At the transition-state theory with Eckart tunneling on ωB97M-V//ωB97X-D3(BJ) level, the gas-phase abstraction W((CH3)3CN)2(N(CH3)2)2 + CH3 → W((CH3)3CN)2(CH3NCH2)(N(CH3)2) + CH4 (remark: not checked against measurements) shows a common logarithm of the limiting high-pressure reaction probability per collision at 100 °C of -8.6, a common logarithm of the limiting high-pressure reaction probability per collision at 200 °C of -7.9, a common logarithm of the limiting high-pressure reaction probability per collision at 300 °C of -7.3 and a common logarithm of the limiting high-pressure reaction probability per collision at 400 °C of -6.9.
At the LAK on r2SCAN geometries level, an O atom (bonded to 2 Ga and 1 Zn; 3.76 Å from the defect) at an O vacancy (charge +2; the missing O was bonded to 1 In, 2 Ga and 1 Zn; nearest metals In at 2.1 Å, Zn at 2.3 Å, Ga at 2.4 Å, Ga at 2.4 Å and In at 2.8 Å) in amorphous In-Ga-Zn oxide (In:Ga:Zn = 1:3:2) (remark: such values missed their lab check; a learned potential made the glass) shows an oxygen-17 quadrupolar coupling C_Q of -4.54 MHz.
At the TASK level, In substituting for P near the interface between Al₂O₃ and In-terminated InP(001) (1.1 Å into the InP from interface 2, the lower cation-terminated (001) face of InP against Al2O3, at a site bonded to 4 In) (remark: one site in one model; one charge is only metastable; includes a wider rearrangement of the stack; the same calculation in HSE06 missed its lab check) shows a (+4/+3) charge transition level above the VBM of InP of -0.07 eV, a (+4/+2) charge transition level above the VBM of InP of -0.09 eV and a (+3/+2) charge transition level above the VBM of InP of -0.11 eV.
At the r2SCAN+rVV10 level, a parallel bilayer of MgBr2 on SnSe2 sliding from AbC AbC to AbC BcA stacking (sites lettered from the bottom, anions in capitals, strained to a common lattice) (remark: not checked against measurements) shows an energy barrier for sliding out of AbC AbC stacking of 13.23 meV per unit cell, an energy barrier per unit area for interlayer sliding away from AbC AbC stacking of 1.048 meV Å⁻², a sliding barrier relative to AbC BcA stacking of 10.60 meV per unit cell and a peak shear stress τ_max, sliding from the AbC AbC stacking of 230 MPa.
According to rev-vdW-DF2, the band of the Hf-Cl stretch of Cl bonded to Hf (one mode per cell) at the reacting site after the step O-H* + O-HfCl3* → (O)2HfCl2* + HCl (earlier: HfCl4 binds at O-H and loses Cl as HCl) on hydroxylated hexagonal La2O3(0001), with 10.0 OH per nm² (1.2 nm² cell) (remark: not checked against measurements; one of several forms of this termination; the product may have lower forms; less sure, as it couples to atoms that were held) has a per-cell infrared absorption intensity for light polarized normal to the surface of 41 km/mol.
According to PBEsol, the band of the O-H stretch of OH bonded to Hf and Si (one mode per cell) at the reacting site before the step O-H* + O-Hf(OMe)3* → (O)2Hf(OMe)2* + MeOH (earlier: Hf(OMe)4 monomer binds at O-H and loses OMe as MeOH) on amorphous SiO₂ with a surface OH density of 4.1 nm⁻² (1.5 nm² per periodic cell) (remark: such values missed their lab check in r2SCAN+rVV10; one small patch, and a learned potential made the glass) has a harmonic frequency of 3662 cm^-1.
According to r2SCAN+rVV10//rev-vdW-DF2, CH₃OH* → CH₂OH* + H* on Cp-precovered Ru(101̄5) (1.8 Cp/nm²) (slab cell with a surface area of 1.69 nm²) (remark: the same calculation in rev-vdW-DF2 missed its lab check on clean surfaces' barriers; the barrier may be too high, as the path starts above the reactants' lowest state; any barrier to entering the layer is left out) has an ETS relative to the gas-phase reactant of -0.33 eV.
At the r2SCAN level, N on O's site next to N on O's site in MgO [Fm-3m] (charge +3, C2v symmetry, local vibrational mode: the highest of 2, mainly a stretch of N-N) (remark: its lab check passed, but had no case like this) shows a change in harmonic vibrational wavenumber upon ¹⁵N labeling of both ¹⁴N atoms in the defect of -62.0 cm^-1.
According to HSE06, N on Si's site near the interface of pseudomorphic Si0.75Ge0.25 on Si(001) (7.9 Å into the Si0.75Ge0.25 from interface 1, at a site bonded to 1 Ge + 3 Si) (remark: one site in one model; this method missed its lab check) has an energy of the 0/-1 charge transition level above the valence-band maximum of silicon of 0.84 eV and a separation of the Si conduction-band bottom from the 0/-1 charge-state transition level, E_CBM − ε of 0.29 eV.
According to ωB97M-V//ωB97X-D3(BJ), the reaction of HfCl₄ with PH₃ to form Hf(PH₂)Cl₃ and HCl in the gas phase has an Eckart tunneling coefficient of the highest-lying transition state at 100 °C of 1.2, an Eckart tunneling coefficient of the highest-lying transition state at 200 °C of 1.1, an Eckart tunneling coefficient of the highest-lying transition state at 300 °C of 1.1 and an Eckart tunneling coefficient of the highest-lying transition state at 400 °C of 1.1.
At the ωB97M-V/SMD//B3LYP-D4 level, the sixth transition state in the aqueous cleavage of the Si-N bond of Si(CH3)(NH2)2-NHSiH3 (a cluster model of SiCN) by H2F3⁻ (3 further explicit waters, etchant at 1 mol/L, associative path; at this point: Si-N breaks) shows a WBI of the Si–N bond to the leaving group of 0.15, an intrinsic atomic orbital (IAO) charge on the Si center of 1.77 e and an IAO charge on the leaving N of -0.99 e.
According to RPBE//rev-vdW-DF2, CH₂ adsorbed on Ir(111) precovered with 1.9 hfac per nm² (1.61 nm² cell, hfac: hexafluoroacetylacetonate) (remark: the same calculation in rev-vdW-DF2 missed its lab check on clean surfaces) has a formation energy w.r.t. CH₄(g) + H₂(g) of 1.24 eV.
According to PBEsol, the band of the rock of CH3 bonded to N (mixed with the antisymmetric deformation of CH3 bonded to N; the highest in wavenumber of 3 such; one mode per cell) at the reacting site after the step Si-H* + Mo(NtBu)2(NMe2)2 → Si-Mo(NtBu)2(NMe2)* + HNMe2 on Si(100)-(2×1)-H phase with all dimers doubly occupied as H–Si–Si–H (1.2 nm² per periodic cell) (remark: not checked against measurements; the product may have lower forms) has a per-cell infrared absorption intensity for light polarized normal to the surface of 0.0 km/mol.
According to harmonic transition-state theory on RPBE//rev-vdW-DF2, CH₄* scission to CH₃* + H* on Al-terminated Al₃Ti (110) precovered by 8.6 CH₃ nm⁻² (slab cell with a surface area of 1.4 nm²) (remark: the surface itself rearranges; the layer rearranges into a lower form than its reference; an adsorbed state may be short-lived; the layer has a lower arrangement that the search missed; counts from the reactant's rearranged layer; the top may be too high, as its layer is in a higher form than the reactant's; the layer is metastable) has a log10 k_fwd (s⁻¹) at 200 °C of -26.5, a log10 k_fwd (s⁻¹) at 300 °C of -20.2 and a log10 k_fwd (s⁻¹) at 400 °C of -15.7.
According to HSE06 on r2SCAN geometries, an O vacancy (charge +1; the missing O was bonded to 2 Ga and 2 Zn; nearest metals Zn at 1.8 Å, Zn at 1.8 Å, Ga at 2.1 Å, Ga at 2.4 Å and Ga at 3.5 Å) in amorphous gallium zinc oxide with an atomic Ga:Zn ratio of 2:1 (remark: not checked against measurements; a learned potential made the glass; this form is never the stable one in HSE06) has an In, Ga and H hyperfine-induced ESR width (SD of the full spectrum about its centre) of 3.7 mT, a standard deviation σ of the entire In, Ga and H hyperfine pattern in ESR after removing the nucleus with the largest contribution of 3.0 mT and an unpaired-spin participation ratio relative to the cell size (about 170 atoms) of 0.044.
At the r2SCAN+rVV10 level, the reaction Se-Se + HCl → Se-Cl + H-Se of one molecule with one Se-Se bond in amorphous-phase As₂Se₃ (at one 2.35 Å bond picked for a low transition state and for a low product, with the attacked Se bonded to 1 Se and 1 As, and the leaving Se to 1 Se and 1 As at an angle of 92° to the bond) (remark: this method missed its lab check on reaction energies; a learned potential made the glass) shows a ΔG of reaction at 25 °C, 1 bar per gas of 0.69 eV, a ΔG of reaction at 400 °C, 1 bar per gas of 1.18 eV and a ΔG of reaction at 900 °C, 1 bar per gas of 1.80 eV.